First-principles data

| Compound | Symmetry | System | experiment | Theory | Computed largest gap near E_F [eV] | Computed HOMO-LUMO gap [eV] |
|---|---|---|---|---|---|---|
| Ga₂Al₅As₇ | R3m | - | - | DFT-HSE06 | 1.928 | 1.928 |
| Ag2VAsO6 | P-1 | Pb substituting for Ag (3-fold site), 1 in 8 | - | DFT-r2SCAN | 1.174 | 0.360 |
| chalcopyrite AgInS₂ | - | Bi_S defect, 1/16 substitution | undoped AgInS2 (chalcopyrite, I-42d): band gap 1.9 eV (direct, at unspecified low temperature, electroreflectance) | mTASK | 1.080 | 1.080 |
| LN-type ZnSnO₃ | - | Sc_Zn defect, 1/8 substitution | undoped ZnSnO3 (R3c): band gap 3.4 eV | DFT (LDA) | 1.306 | 0.000 |